Crystal	Symmetry	Case	Method	Remark	Result
Cu-Ga-Al compound CuGaAl	P4/nmm, No. 129	(100) face, 16.3 Å thick layer	r2SCAN+D3(BJ)	-	work function φ 4.6 eV
ordered TiMoS<sub>3.5</sub>Te<sub>0.5</sub>	P3m1, No. 156	neutral Mo<sub>Ti</sub> (6-fold site), 36-atom supercell	LDA	doubtful	total magnetic moment per cell 1.015 μ_B
ordered SnS<sub>1.5</sub>Se<sub>0.25</sub>Te<sub>0.25</sub>	R3m, No. 160	neutral Te<sub>i</sub>, 24-atom supercell, elemental reference states	HSE06	doubtful: it includes the strain energy of another functional's geometry	formation energy E<sub>f</sub> 2.2 eV
Sr2Pd5Au5	Pmmm	Ca substituting for Sr (next to 6 Au and 12 Pd), 1 in 4	PBEsol	-	DOS within ~0.4 eV of E<sub>F</sub> 0.485 states/eV per atom
chalcopyrite ZnSnSb<sub>2</sub>	-	-	PBEsol	-	volume per atom 31 Å³ per atom
ordered In<sub>0.5</sub>Ga<sub>0.5</sub>BAs<sub>2</sub> (010) surface	P1, No. 1	9.2 Å thick layer	HISS	-	theoretical bandgap 1.4 eV
titanium molybdenum nitride TiMo<sub>3</sub>N<sub>4</sub>	P6<sub>3</sub>/mmc, No. 194	-	HSE06	-	DOS within ~0.4 eV of E<sub>F</sub> 0.373 states/eV per atom; modulus of rigidity (Hill average) 177.9 GPa; E<sub>Hill</sub> 460.2 GPa; elastic stiffness constant C<sub>11</sub> 513.6 GPa; elastic stiffness constant C<sub>12</sub> 315.1 GPa; elastic stiffness constant C<sub>13</sub> 211.6 GPa
zinc tin selenide Zn<sub>2</sub>SnSe<sub>4</sub>	I-42m, No. 121	-	r2SCAN0	-	theoretical maximum bandgap in the neighbourhood of the Fermi energy 3.027 eV; theoretical highest occupied to lowest unoccupied eigenvalue gap 3.027 eV
In<sub>2</sub>Ga<sub>3</sub>P<sub>3</sub>S<sub>3</sub>	Pm, No. 6	neutral V<sub>S</sub> (2-fold site), 33-atom supercell	r2SCAN	-	average outward relaxation of the first-neighbor shell around the defect -0.365 Å; largest host-atom relaxation distance 0.431 Å
ordered Cd<sub>0.25</sub>Hg<sub>0.5</sub>Zn<sub>0.25</sub>S (100) surface	I-42m, No. 121	11.5 Å thick layer	HISS+SOC	-	ionization energy 7.4 eV
BaAgBiS₃ (1 0 0)	P2₁/m, #11	slab thickness = 8.2 Å	HSE06	-	surface energy 0.4 J/m²
yttrium aluminum sulfide Y<sub>2</sub>Al<sub>3</sub>S<sub>6</sub>	C2, No. 5	-	LAK	doubtful: it includes the strain energy of another functional's geometry	formation energy -1.3 eV/atom
ordered YSc<sub>3</sub>Al<sub>0.5</sub>Ga<sub>0.5</sub>N<sub>5</sub>	C2, No. 5	-	SevenNet-l3i5 (machine-learned potential)	doubtful: the cell and its end members may not have kept one structure	alloy formation enthalpy from the Imm2 parent compounds YSc<sub>3</sub>GaN<sub>5</sub> and YSc<sub>3</sub>AlN<sub>5</sub> -4.905 meV atom⁻¹
scandium indium aluminum nitride Sc<sub>2</sub>InAl<sub>3</sub>N<sub>6</sub>	P-3m1, No. 164	Ge<sub>Al</sub> (site 2 of 2), 1 out of 12	N12	-	theoretical maximum bandgap in the neighbourhood of the Fermi energy 1.010 eV; theoretical highest occupied to lowest unoccupied eigenvalue gap 0.000 eV
magnesium chromium sulfide MgCr<sub>4</sub>S<sub>8</sub>	R-3m, No. 166	Ti<sub>Cr</sub> (site 2 of 2), 1 out of 8	r2SCAN	-	DOS within ~0.4 eV of E<sub>F</sub> 0.365 states/eV per atom; spin polarisation in the vicinity of the Fermi level 80.64 %; total magnetic moment per cell 18.03 μ_B; maximum local spin moment 2.821 μ_B
Rb<sub>2</sub>CdF<sub>2</sub>Cl<sub>2</sub> (100) surface	I4/mmm, No. 139	6.9 Å thick layer	HISS	-	theoretical bandgap 5.6 eV